| compound | space group | system | functional | remark | result |
|---|---|---|---|---|---|
| SiH2ClCH3 + SiH4 → SiH3Cl + SiH3CH3 (gas-phase ligand exchange) | - | - | PW6B95-D3(BJ)//ωB97X-D3(BJ) | not checked against measurements | 298 K activation enthalpy for the singlet channel measured from the separated-reactant asymptote 254.6 kJ/mol |
| O vacancy near the SiO2/GaN interface, polar faces of GaN | - | 3.0 Å into the amorphous SiO2 from interface 1, the Ga face, (0001), of GaN against SiO2, total charge 0, reaction: among the atoms of Si-Si + a free H atom, a step that breaks Ga-O and forms Si-H | r²SCAN | one path at one site in one model; the start was held apart, and is no minimum; not checked against measurements | energy of reaction (final minus initial state) -0.63 eV |
| AlH(CH3)/NiAl(100) (Al-terminated) | - | - | RPBE//rev-vdW-DF2 | the same calculation in rev-vdW-DF2 missed its lab check | formation energy relative to Al(s) and CH4(g) -0.52 eV |
| NiSi2 | Fm-3m | Al on Si's site, rich limits set by the pure elements or spontaneous vacancies, ignoring other compounds | PBEsol on r2SCAN geometries | not checked against measurements | defect formation energy of dissolved Al, Ni-rich chemical potentials, bulk Al reference -1.29 eV; defect formation energy of dissolved Al, Si-rich chemical potentials, bulk Al reference -0.62 eV |
| zincblende ZnSe | - | zinc-site germanium (Ge(Zn)), energetically preferred configuration in each charge state | r²SCAN | not checked against measurements | one third of the trace of the isotropic elastic dipole tensor, Tr(P)/3, in the +2 charge state with the Fermi energy at the valence-band edge (positive if the defect expands the lattice) 5.0 eV |
| Ge(100)-(2×1), with one H on each dimer atom | - | etch step (*Ge)GeBr3 + Br(g) → *Ge• + GeBr4(g) (Br• breaking the last Ge-Ge back bond; once the site has reacted with 2 HBr), 1.28 nm² cell | r2SCAN+rVV10 | a structure isn't fully relaxed; without the halogen atom's spin-orbit coupling | zero-point vibrational energy correction to the overall reaction energy, separated reactants to separated products 0.00 eV |
| adsorbed layer of B atoms on Ir(100) | - | cell cross-section 1.19 nm^2 | r2SCAN+rVV10//rev-vdW-DF2 | the surface itself rearranges; lies above a mixture of thinner and denser layers in rev-vdW-DF2 | adlayer formation energy per adsorbate at 13.4/nm², with gaseous BH3 and H2 as reference states -1.94 eV |
| one Nb atom filling a monovacancy 3.0 Å beneath the Mo(100) surface | - | - | rev-vdW-DF2 | this method missed its lab check on pure metals | E_sub (Nb replacing Mo, solid Nb and Mo as references) -0.38 eV; impurity segregation energy, E(this site) − E(same site type 4.6 Å deep) -0.17 eV |
| HF* on Si-terminated PtSi(011) (b < a < c) at a preadsorbed F coverage of 5.7 nm⁻² | - | cell cross-section 1.58 nm^2 | rev-vdW-DF2 | the surface itself rearranges; the layer rearranges into a lower form than its reference | F–H bond length in the adsorbate 0.94 angstrom |
| amorphous ternary oxide containing gallium and zinc in a mole ratio of 2 to 1 | - | O atom (bonded to 2 Ga and 1 Zn; 2.76 Å from the defect) at interstitial H (charge +1; as a hydroxyl; nearest metals Ga at 2.3 Å, Ga at 2.5 Å, Ga at 2.5 Å, Ga at 2.7 Å and Zn at 2.8 Å) | r²SCAN | not checked against measurements; a learned potential made the glass; includes a lasting rearrangement of the glass; without the cell's charged background, about 0.2 eV higher per unit of positive charge; with the core hole its sign may differ | initial-state contribution to the O 1s binding energy shift from the average over O atoms in the defect-free film -0.25 eV; initial-state O 1s core-level binding energy shift relative to the same atom in the defect-free structure 0.08 eV |
| Zn2SiO4 glass | - | reaction Si-O + H2 → Si-H + H-O of one molecule with one Si-O bond, one representative bond, r = 1.68 Å, attacked atom Si (neighbors O ×4), leaving atom O (neighbors Si ×1, Zn ×3, angles to the bond 87°/108°/108°) | r2SCAN on r2SCAN+rVV10 geometries | not checked against measurements; a learned potential made the glass; the search is unsure in glasses with a metal | E(pre-reaction complex) − E(empty glass) − E(free molecule) 0.16 eV |
| a-Si3N4 surface at coverages of 4.3 nm⁻² for NH2 and 4.3 nm⁻² for NH | - | etch step (*N)2SiF2 + HF(g) + NH3(g) → (*N)SiF3 + *NH + NH3(g) (HF breaking the Si-N back bond, with NH3 as the proton's relay; once the site has reacted with 1 HF), 1.16 nm² slab cell, reaction at the Si with starting bonds of 1.59 and 1.61 Å to F and 1.73 and 1.75 Å to N, of which the 1.75 Å one is cleaved | RPBE//r2SCAN+rVV10 | r2SCAN+rVV10 missed its lab check on barriers; a lower path may exist; a proton is already shared or passed in the adsorbed state; its edge-sharing tetrahedra may be unusually reactive; one patch of a glass that a learned potential made; one site of one small amorphous model; the surface is metastable, as it has a lower form | E_act (adsorbed reactants → TS) 1.56 eV |
| fluorinated w-ZnO(10-10) (11.9 F/nm²) | - | ligand transfer F* + BI3 → I* + BFI2, which hands I to a top Zn atom (originally bonded to 4 F and 1 O), 1.34 nm^2 surface supercell | r2SCAN+rVV10 | the product has a lower form; the surface is metastable, as it has a lower form | zero-point vibrational energy correction to the overall reaction energy, separated reactants to separated products 0.03 eV |
| Ru(acac)2(CO)2* → Ru(acac)(CO)2* + acac* (acac = acetylacetonate) on Ru(0001) with a preadsorbed Al layer of 13.2 per nm² | - | 1.59 nm² cell, acac: acetylacetonate | rev-vdW-DF2 | this method missed its lab check on clean surfaces' barriers; the surface itself rearranges; the search may have missed a lower arrangement of the layer | activation barrier relative to the adsorbed reactant 0.92 eV; transition-state energy referenced to the vapour-phase reactant -2.52 eV |
| clean GaAs(110) slab | - | surface Ga atom (bonded to 3 As, and to N of the adsorbate; 0.2 Å below the adsorbate-free surface's top heavy atom) beside intact adsorbed SiMe3(NHSiMe3), coverage 0.74 × 10¹⁴ cm⁻² | HSE06 ΔSCF on r2SCAN+rVV10 geometries | its lab check passed, but had no case like this; its calibration, in a metal, may not carry over | Ga 2p3/2 binding energy (referenced to the vacuum level of the adsorbate-free surface, calibrated to one measured line) 1122.05 eV |
| gaseous InH2(PH3) | - | name: dihydrido(phosphine)indium | binary-encounter-Bethe (BEB) theory on G0W0 levels//ωB97X-D3(BJ) | not checked against measurements | total cross section for ionization by electron impact at 50 eV 10.8 Å²; total cross section for ionization by electron impact at 70 eV 10.9 Å²; total cross section for ionization by electron impact at 100 eV 10.2 Å²; total cross section for ionization by electron impact at 200 eV 7.90 Å²; total cross section for ionization by electron impact at 500 eV 4.63 Å²; total cross section for ionization by electron impact at 1000 eV 2.83 Å² |
| bare Ta(110) surface | - | C atom (in C5H5; bonded to H and 2 C, and to 2 Ta of the surface; one of 4 alike) of the adsorbed product of the step RuCp2 → Ru(C5H5)* + C5H5*, coverage 0.81 × 10¹⁴ cm⁻² | RPBE ΔSCF on r2SCAN+rVV10 geometries | its lab check passed, but had no case like this; the product may have lower forms | C 1s core-level binding energy (CLBE, Fermi-level reference, aligned to one measured peak) 284.13 eV |
| aqueous cleavage of the Sn-O bond of Sn(CH3)(OH)2-OSn(OH)2CH3 (a cluster model of a tin-oxo resist) by Cl⁻ | - | 3 additional explicit water molecules, 1 M etchant, pathway in which the metal first binds the incoming group | LC-ωPBE-D3(BJ)/SMD//B3LYP-D4 | this method missed its lab check; the metal has fewer neighbors than in many solids, so may react far more easily than its film; the metal may hold too few waters; ωB97M-V's barriers on metals are below measured ones; forms with a further bridge, which can be much lower, were left out | Gibbs energy of activation at 25 °C taken as the largest increase from the reactants or any preceding minimum 26.0 kJ/mol; log10 of the reaction rate per bond in 1/s from the Eyring equation at 25 °C with 1 M etchant 8.2 |
| cubic In2O3 | - | defect pair of indium-site molybdenum and the indium vacancy (Mo(In)–V(In)), charge +1, spin 1/2, on the In site with 6 O at a mean 2.18 Å and the In site with 6 O at a mean 2.19 Å, about C1 symmetry, nucleus: O with 4 In at 2.16 to 2.22 Å, 2.66 Å from the atom with the most spin | PBEsol on HSE06 geometries | this charge is never the stable one; the sign means little, as η is near 1 | oxygen-17 quadrupole coupling constant (QCC) -1.42 MHz |
| the aqueous cleavage of the Si-O bond of Si(CH3)(OH)2-OSi(OH)3 (a cluster model of a low-k organosilicate) by H2PO4⁻ | - | 3 further explicit waters, etchant at 1 mol/L, associative path | PBE0-D3(BJ)/SMD//B3LYP-D4 | this method missed its lab check; the change with temperature is unreliable | log10 of the reaction rate per bond in 1/s from the Eyring equation at 80 °C with 1 M etchant 0.0; log10 of the reaction rate per bond in 1/s from the Eyring equation at 160 °C with 1 M etchant 1.3 |
| amorphous ternary oxide containing indium and zinc in a mole ratio of 2 to 1 | - | O atom (bonded to 2 In and 2 Zn at 1.96 to 2.33 Å), non-defective cell, melt-quench realization 4 | r2SCAN with semicore states | such values missed their lab check; a learned potential made the glass; the sign means little, as η is near 1 | ¹⁷O C_Q 1.63 MHz |
| amorphous ternary oxide containing gallium and zinc in a mole ratio of 1 to 2 | - | O atom (bonded to 1 Ga and 3 Zn; 2.98 Å from the defect) at an O vacancy holding one H (charge -1; as H on metal; the missing O was bonded to 1 Ga and 3 Zn; nearest metals Zn at 1.7 Å, Ga at 1.9 Å, Zn at 1.9 Å, Zn at 2.0 Å and Zn at 3.5 Å) | r²SCAN | such values missed their lab check; a learned potential made the glass; it may ionize in a larger cell; metals trap two of the electrons, and in HSE06 such forms are almost never as stable as charge +1 | ¹⁷O C_Q -3.15 MHz; electric field gradient asymmetry parameter 0.62 |
| reaction of SiF3(OGa(OH)2(H2O)) with H2O in water to yield SiF3(OH) and Ga(OH)3(H2O) | - | 1 mol dm⁻³ in pure water, undissociated forms, no explicit solvent | LC-ωPBE-D3(BJ)/SMD//B3LYP-D4 | checked against only a few measurements | reaction Gibbs energy ΔrG at 25 °C 22.9 kJ/mol |
| AlGa3P4 | No. 215 | aluminum-site iridium (Ir(Al)), ordered alloy | r2SCAN with HSE06 band edges | a charge may not be stable; a further charge may be stable | lowest stable charge state -2 e |
| monoclinic HfO2 | - | defect pair of hafnium-site scandium and hafnium-site scandium (Sc(Hf)–Sc(Hf)), charge -1, spin 1/2, about C1 symmetry, nucleus: O with 2 Hf at 2.03 to 2.11 Å and 1 Sc at 2.06 Å, 2.81 Å from the atom with the most spin | DD-PBE0 on HSE06 geometries | this charge is never the stable one | ¹⁷O A_iso -6.84 MHz; axial component of the ¹⁷O hyperfine tensor, (A∥ − A_iso)/2 -7.02 MHz; oxygen-17 quadrupole coupling constant (QCC) -0.87 MHz; integrated spin magnetization in the atom's Voronoi volume 0.040 electrons |
| Ga2O3 in the amorphous phase | - | O atom (bonded to 3 Ga at 1.83 to 1.91 Å), non-defective cell, melt-quench realization 7 | r2SCAN with semicore states | such values missed their lab check; a learned potential made the glass | ¹⁷O C_Q 5.04 MHz |
| a bilayer of SnSSe (S-Sn-Se from the bottom) on SnSe2 in AbC BcA stacking | - | sites lettered from the bottom, anions in capitals, strained to a common lattice | LDA | not checked against measurements | stacking energy relative to AbC AbC 44.88 meV per unit cell; interlayer separation measured between the facing planes of atoms 2.928 angstrom; potential step (top vacuum minus bottom vacuum) 238.1 mV; wavenumber of the rigid-layer shear mode 13.6 1/cm; LB mode frequency (rigid-layer approximation) 27.9 1/cm |
| tetragonal rutile SnO2 | - | defect pair of tin-site niobium and tin-site zinc (Nb(Sn)–Zn(Sn)), energetically preferred configuration in each charge state | HSEsol | not checked against measurements | relaxation volume ΔV_rel of the -1 charge state, Fermi energy at the valence band edge -0.4 Å^3; trace of the relaxation volume tensor for q = -1, EF at the CBM -9.0 Å^3; biaxial strain coefficient of the formation energy ((001) plane, tensile strain positive) in charge state -1, Fermi energy at the valence-band maximum -23 meV/%; strain derivative of the defect formation energy under uniaxial tension along [100], charge state -1, Fermi level at the VBM -5 meV/% |
| the reaction Si2Cl6* → SiCl2SiCl3* + Cl* on Si-terminated NbSi2(10-12) precovered with 3.9 CH3O per nm² | - | 1.53 nm² cell | RPBE//rev-vdW-DF2 | the surface itself rearranges; the layer rearranges into a higher form than its reference, and a lower one may exist; an adsorbed state may be short-lived; the reactant is unbound in this method, so this means little | activation barrier relative to the adsorbed reactant 0.66 eV |
| gaseous AlMe2(iPr-amd) | - | name: (N,N'-diisopropylacetamidinato)dimethylaluminium | G0W0@ωB97X-D3(BJ)//ωB97X-D3(BJ) | - | binding energy of the occupied level numbered 1 from the HOMO, degenerate sets counted once 8.1 eV |
| monoclinic (P21/c) Hf0.5Zr0.5O2 with Ba on 6.25% of the cation sites and compensating vacancies on 3.12% of the O sites | - | clamped to the polar phase's (111) plane at 0% biaxial strain, in its own lowest orientation, one quasi-random Hf15Zr15Ba2O62 cell | r2SCAN+rVV10 | - | effective coordination number of Ba 6.0; mean bond length around Ba 2.566 angstrom; effective coordination number of Hf 6.1; mean bond length around Hf 2.111 angstrom; effective coordination number of Zr 6.1; mean bond length around Zr 2.130 angstrom |
| unsupported 6-cation-layer ZrO2 (001) slab cleaved from the monoclinic P21/c phase | - | (2×1) slab cell, clean, 1 Be-for-Zr substitution and 1 V_O per 54 Å² surface unit cell, dopants in the surface cation plane | LDA on r2SCAN+rVV10 geometries | not checked against measurements | ΔE_sol per Be, B4 BeO → m-ZrO2 0.664 eV per Be; dopant-induced shift in the vacuum-level step ΔE_vac (dopant side minus far side) -0.27 eV |